Calculated properties

formula, symmetry, system, functional, remark, result
Mg2PtGa, P63/mmc, -, DFT (r2SCAN), -, bulk modulus 97 GPa
Zr2CN, "R-3m, no. 166", -, anisotropic Eliashberg theory in r2SCAN, -, "superconducting transition temperature from anisotropic Eliashberg theory in r2SCAN, including any correction for spin-orbit coupling 2.5 K"
CuAu2PO4, "P1, no. 1", -, hybrid DFT (HSE06), -, total magnetic moment per atom 0.00 μB/atom
InTe, "R3m, no. 160", -, HSE06+D3, -, total magnetic moment per atom 0.00 μB/atom
CuMg2GaS4, "I-42m, no. 121", -, B3LYP, -, total magnetic moment per atom 0.00 μB/atom
α-GaF3, -, -, DFT (r2SCAN), -, "largest eigenvalue of κ_lat (r2SCAN, phonon BTE, T = 300 K) 15.35 W m⁻¹ K⁻¹"
Li3ScO3, "R-3, no. 148", -, DFT (r2SCAN), -, bulk modulus 110 GPa
K2NaInSb2, Cmce, -, "r2SCAN+rVV10 with independent particles and HSE06's gap, at long wavelengths", -, long-wavelength birefringence in the independent-particle approximation 0.208; index of refraction n(λ → ∞) at the independent-particle level 2.92
Ti4NbIn3, "I4/mmm, no. 139", -, DFT (r2SCAN), -, width of the photon-energy interval showing hyperbolic behaviour 0.00 eV; chroma 6; lightness L* 80; a* -2; b* value 6; smallest principal value of ħω_p 1.57 eV
ordered CdGe0.5Si0.5P2, "I-4, no. 82", "gap: HSE06, wavelength: 589, thickness: 500", r2SCAN with independent particles and HSE06's gap, -, difference in optical absorption threshold between polarizations 0.22 eV; optical absorption coefficient α at 589 nm 0.02 per μm; theoretical maximum solar cell efficiency for a film 500 nm thick 14.7 %; independent-particle electronic dielectric constant 9.64
Cd2O(OH)2, "P-3m1, no. 164", -, r2SCAN+D4, without LO-TO splitting, maximum zone-center phonon frequency (no LO-TO splitting) 3802 cm⁻¹
AgGa5Se8(001) surface, "P-42m, no. 111", -, DFT (r2SCAN), may be polar, surface formation energy 0.42 J m-2